First-principles data

* Fe2PtCu (No. 123): r2SCAN colour CIELAB (L*) 83, colour CIELAB (a*) -2, colour CIELAB (b*) 7, colour CIELAB (C*) 7
* CoPtCuGa (No. 216): r2SCAN colour CIELAB (L*) 81, colour CIELAB (a*) 3, colour CIELAB (b*) 3, colour CIELAB (C*) 4